DFT results

formula & space group & case & method & remark & highest-frequency Γ mode without LO–TO splitting [1/cm] \\
\hline
Zn$_{3}$SeTe$_{2}$ & P$\bar{4}$m2 & - & GGA-PBEsol & without LO-TO splitting & 217 \\
SnGeO$_{2}$ & P4mm & - & LDA & without LO-TO splitting & 490 \\
ZnIn2SiO6 & R3 & - & MACE-MPA-0 (machine-learned potential) & without LO-TO splitting & 672 \\
In$_{2}$AlGaN$_{3}$Sb & Cm & in the In$_{2}$AlGaN$_{3}$As lattice & r²SCAN & without LO-TO splitting & 667 \\
PbGe$_{2}$S$_{2}$Se & Cmc2$_{1}$ & in the PbSn$_{2}$S$_{2}$Se lattice & r²SCAN & without LO-TO splitting & 315 \\
ZrNi$_{5}$ & Cmmm & uniaxial strain ε = +0.8% along [010] & PET-OMAD-S (machine-learned potential) & without LO-TO splitting & 263 \\
Mg$_{2}$Al$_{2}$Se$_{3}$Te$_{2}$ & P$\bar{3}$m1 & - & vdW-DF3-opt2 & without LO-TO splitting & 452 \\
SnGeSi$_{6}$ & Pmm2 & sheared by +3% between the [010] and [001] axes & GGA-PBEsol & without LO-TO splitting & 480 \\
BaCu$_{4}$As$_{2}$ & R$\bar{3}$m & - & PET-OMat-S (machine-learned potential) & without LO-TO splitting & 197 \\
IrAgTe4 & P2/m & at 1 GPa & PET-OMAD-S (machine-learned potential) & without LO-TO splitting & 176 \\
In$_{2}$As & P6$_{3}$/mmc & - & MACE-MPA-0 (machine-learned potential) & without LO-TO splitting & 108 \\
MgHgGe$_{2}$As$_{4}$ & I$\bar{4}$ & uniaxial strain ε = +2.4% along [001] & BEEF-vdW & without LO-TO splitting & 274 \\